Q: What does r2SCAN give for AcPt2Tl in P63/mmc, No. 194?
A: The ρ_calc is 14.32 g/cm^3, the cohesive energy per atom is 5.01 eV atom⁻¹ and the electronic density of states at the Fermi level N(EF) is 0.388 per eV per atom.

Q: What does r2SCAN give for Y3Mg3Co4 in Cmmm, No. 65?
A: The atomic volume is 20.1 Å^3/atom.